{"formula": "wurtzite CoO(0001) with 5.7 bridging OH per nm² (a model of cobalt's native oxide)", "case": "reaction C3H9OSi* + H* → C3H10OSi at a full inhibitor layer of (dimethylamino)trimethylsilane (bound by SiMe3(NMe2) + H* → SiC3H9* + C2H7N; 2.8 per nm²), 1.40 nm² cell", "xc": "r²SCAN+rVV10", "remark": "this method missed its lab check on layers' densities and losses; the saddle may be that of another motion", "ΔE‡ [eV]": 1.41}